the aqueous reaction SiF(SiH3)3 + NH3 → HF + Si(NH2)(SiH3)3, undissociated molecules at 1 mol/L in pure water, no explicit solvent; LC-ωPBE-D3(BJ)/SMD//B3LYP-D4 (remark: checked against only a few measurements; the continuum hydrates HF too weakly); free-energy change ΔG from reactants to products at 25 °C: 61.0 kJ/mol
InGaZnO4 in a low-density amorphous state at 5.53 g/cm³, interstitial H (charge 0; with a neutral H atom or a hole on O); LAK on r2SCAN geometries (remark: not checked against measurements; a learned potential made the glass; such forms are almost never the stable ones; most sites ionize in HSE06); mean overall electron spin resonance rms line width due to In, Ga and H hyperfine structure across 10 sites: 17.7 mT; square root of the second central moment of the full In, Ga and H EPR hyperfine pattern, minimum over 10 sites: 10.2 mT; total In, Ga and H hyperfine broadening of the ESR signal (1σ), highest of 10 sites: 33.7 mT; 1σ dispersion across 10 sites of the root-mean-square width of the complete electron paramagnetic resonance spectrum from In, Ga and H hyperfine couplings: 7.2 mT
Si(111) with one H on each top Si atom, etch step (*Si)GeHF2 → *SiH + GeF2(g) (GeF2 leaving), periodic surface cell, 1.15 nm² in area; rev-vdW-DF2//r2SCAN+rVV10 (remark: not checked against measurements); ΔE_rxn before desorption of the products: 0.16 eV
O2* → 2 O* on C2H5-precovered Ru(0001) (5.9 C2H5/nm²), slab area 1.02 × 10⁻¹⁴ cm² per cell; RPBE//rev-vdW-DF2 (remark: any barrier to entering the layer is left out; no saddle was found on the path); E_max(proposed path) − E(gas-phase reactant): -0.87 eV
NiGa (Pm-3m), shear displacement of 1/2[11-1] across the (112) slip plane; PBEsol on r2SCAN geometries (remark: not checked against measurements); γ-surface energy at the full slip vector, atoms relaxed only perpendicular to the slip plane: 690 mJ/m²
amorphous SiO2 with 4.1 OH/nm², reaction C4H10O3P* + H* → BuPO3H2 at a full inhibitor layer of butylphosphonic acid (bound by BuPO3H2 + OH* → PC4H10O3* + H2O; 3.4 per nm²), 1.45 nm² of surface per supercell; r2SCAN+rVV10 (remark: this method missed its lab check on layers' densities and losses; one patch of a glass that a learned potential made; the slab has a lower form); activation energy E_a: 2.30 eV
Mo(CO)5* → Mo(CO)4* + CO* on Mo(111); optB88-vdW//rev-vdW-DF2 (remark: this method puts whole depositions too far uphill); ΔE_rxn (species adsorbed separately): -0.92 eV
rutile SnO2, Fe_Sn center, q = +1, S = 3/2, without phonon–carrier scattering, n_def = 1×10²⁰ cm⁻³; r2SCAN + T-matrix and Boltzmann transport (remark: this method missed its lab check on dopants that give free carriers; leaves out scattering by the defect's spin or reorientation; the change in the bonds probably reaches beyond the atoms calculated); mean phonon-defect scattering rate τ⁻¹ at 1.5 THz from the mass perturbation V_M alone: 0.21 ns⁻¹; mean phonon-defect scattering rate τ⁻¹ at 2 THz from the mass perturbation V_M alone: 0.72 ns⁻¹; mean phonon-defect scattering rate τ⁻¹ at 3 THz from the mass perturbation V_M alone: 4.5 ns⁻¹; mean phonon-defect scattering rate τ⁻¹ at 4 THz from the mass perturbation V_M alone: 22 ns⁻¹; mean phonon-defect scattering rate τ⁻¹ at 6 THz from the mass perturbation V_M alone: 42 ns⁻¹; mean phonon-defect scattering rate τ⁻¹ at 8 THz from the mass perturbation V_M alone: 36 ns⁻¹